Computed values

| Crystal | Space group | Functional | Remark | TaNbP$_{2}$–TaNbC$_{2}$ mixing energy (Pmm2 endmembers as reference) [meV/atom] |
|---|---|---|---|---|
| Nb$_{4}$Ta$_{4}$C$_{5}$P$_{3}$ | Cm, no. 8 | rev-vdW-DF2 | doubtful: it includes the strain energy of another functional's geometry | 199.0 |